First-principles data

r2SCAN+U run on CuCoF3 [Pmma, orthorhombic] finished: volume = 13 Å³ per atom
r2SCAN meta-GGA run on TiTaN3 [R3c] finished: volume = 11 Å³ per atom
r2SCAN meta-GGA run on Sr4Ru2TeO12 [C2/m] finished: volume = 13 Å³ per atom
r2SCAN meta-GGA run on Pd3Se [Cmcm, orthorhombic] finished: volume = 17 Å³ per atom
r2SCAN meta-GGA run on Sc2AlN3 [R3m] finished: volume = 11 Å³ per atom
r2SCAN+U run on Cu2NiSiO6 [R3] finished: volume = 9 Å³ per atom
r2SCAN meta-GGA run on Zn3Be2O5 [Pna2_1, orthorhombic] finished: volume = 9 Å³ per atom
r2SCAN meta-GGA run on AgGeSb2 [I-42d, tetragonal] finished: volume = 30 Å³ per atom
r2SCAN meta-GGA run on Ba5CuC2O2 [Pm] finished: volume = 29 Å³ per atom
r2SCAN meta-GGA run on Hf4W14Bi [P4/mmm, tetragonal], spin polarisation off finished: volume = 19 Å³ per atom
r2SCAN+rVV10 run on ordered Hg0.75Zn0.25Te [I-42m, tetragonal] finished: volume = 33 Å³ per atom
r2SCAN meta-GGA run on HfCuAg2 [Fm-3m, cubic] finished: volume = 17 Å³ per atom
r2SCAN meta-GGA run on Pt2Rh3O7 [P3, trigonal] finished: volume = 11 Å³ per atom
r2SCAN+rVV10 run on La2Ni2Se5 [Pnma, orthorhombic], spin polarisation off finished: volume = 22 Å³ per atom
r2SCAN+rVV10 run on AuZn2Bi [P2_1/m, monoclinic] finished: volume = 21 Å³ per atom
r2SCAN meta-GGA run on ordered In0.8Al0.2N [I-4, tetragonal] finished: volume = 14 Å³ per atom